DFT (r2SCAN) run on Y3Sc2InP6 [P3m1], neutral P-on-Y antisite (site 3 of 3), 48-atom cell finished: density of states within about 0.4 eV of the Fermi energy = 0.167 states/eV per atom
PBE+rVV10L run on tetragonal ZrCuSiP [No. 129], (100) facet, 3.6 Å slab (remark: doubtful: it includes the strain energy of another functional's geometry) finished: surface energy σ = 1.82 J m⁻²
DFT-PBE run on rhombohedral NiCoSi₄ [No. 166], (112̄0) facet, 5.7 Å slab (remark: doubtful) finished: density of states within about 0.2 eV of the Fermi energy = 0.588 states/eV per atom
DFT (r2SCAN) run on tetragonal ThAgPO [No. 129], (100) facet, 4.0 Å slab finished: calculated band gap E_g = 0.47 eV